Calculated properties

compound	symmetry	case	theory	remark	result
HfTi2GaB	P4/mmm	-	r2SCAN+SOC	-	density of states within about 0.2 eV of the Fermi level 0.577 states/eV per atom
PdRuTi4	No. 123	(001) in-plane biaxial strain of -3%	HISS	doubtful: the average over energy may be far from the value at the Fermi level itself, and can even change the other way	density of states within about 0.2 eV of the Fermi level 0.598 states/eV per atom
Br6Cs2Mo	No. 225	-	r2SCAN	-	density of states within about 0.2 eV of the Fermi level 0.712 states/eV per atom; spin polarisation near the Fermi level 100 %; largest spin moment on one atom 1.809 μB
CuInRu	No. 129	-	LAK	-	density of states within about 0.2 eV of the Fermi level 0.582 states/eV per atom
GaV	No. 63	-	PBEsol+SOC	-	density of states within about 0.2 eV of the Fermi level 0.572 states/eV per atom
Li2MgZn	Fm-3m	-	HSE06	-	density of states within about 0.2 eV of the Fermi level 0.318 states/eV per atom; mean Fermi velocity 10.76 10⁵ m/s; shear modulus (Hill average) 17.46 GPa; Young's modulus (Hill average) 43.94 GPa; elastic constant C11 38.56 GPa; elastic constant C12 26.22 GPa
WOBr3	C2/m	-1% uniaxial strain along [100]	r2SCAN	-	density of states within about 0.2 eV of the Fermi level 0.874 states/eV per atom
A15 Nb3Ge	Pm-3n	+1.5% uniaxial strain along [110], other dimensions held	PBEsol	-	density of states within about 0.2 eV of the Fermi level 1.379 states/eV per atom; energy relative to the unstrained cell 2.475 meV/atom; uniaxial stress, positive in tension 3.678 GPa
Nb6IrSn	Pm-3	-	PBEsol	-	density of states within about 0.2 eV of the Fermi level 1.133 states/eV per atom; shear modulus (Hill average) 84.74 GPa; Young's modulus (Hill average) 223.2 GPa; elastic constant C11 363.3 GPa; elastic constant C12 123.2 GPa; elastic constant C44 66.92 GPa
TaNb2HfC4	P3m1	-	rev-vdW-DF2	-	density of states within about 0.2 eV of the Fermi level 0.471 states/eV per atom
Ag2In4Ti	No. 123	-	HISS	-	density of states within about 0.2 eV of the Fermi level 0.303 states/eV per atom
La3YO	Pm-3m	at 2 GPa	SCAN+rVV10	-	density of states within about 0.2 eV of the Fermi level 0.738 states/eV per atom
AgSbSn	No. 38	-	HISS	-	density of states within about 0.2 eV of the Fermi level 0.278 states/eV per atom; mean Fermi velocity 11.66 10⁵ m/s
MoNTa	No. 129	-	mBEEF	-	density of states within about 0.2 eV of the Fermi level 0.444 states/eV per atom
Au2BaSb2	No. 11	-	optB86b-vdW	-	density of states within about 0.2 eV of the Fermi level 0.349 states/eV per atom
Nb3Ta4	No. 191	ε_biax = -3.6% in the (0001) plane, all other strains zero	AM05	-	density of states within about 0.2 eV of the Fermi level 0.793 states/eV per atom; energy relative to the unstrained cell 73.76 meV/atom; mean in-plane stress, positive in tension -20.05 GPa